DFT results

BEEF-vdW on rescaled rev-vdW-DF2 geometries gives Ag substituting for one Ir atom at a depth of 0.6 Å in Si-terminated IrSi(011) (axes b < a < c) (remark: the same calculation in rev-vdW-DF2 missed its lab check on pure metals) a substitutional energy of Ag at the Ir site (μ_Ag and μ_Ir from the pure solids) of 1.14 eV and an energy of the impurity at this site relative to the same kind of site 3.5 Å deep (negative means more stable here) of -0.47 eV.
DFT-r2SCAN predicts that Rh3Pb2Se2 (R-3m) (r2SCAN structure) has an areal ballistic conductance for transport normal to the (0001) plane of 0.253 ×10¹⁵ S/m², an areal ballistic conductance for transport normal to the (10-10) plane of 0.303 ×10¹⁵ S/m², an areal ballistic conductance for transport normal to the (11-20) plane of 0.302 ×10¹⁵ S/m² and an areal ballistic conductance for transport normal to the (10-11) plane of 0.303 ×10¹⁵ S/m².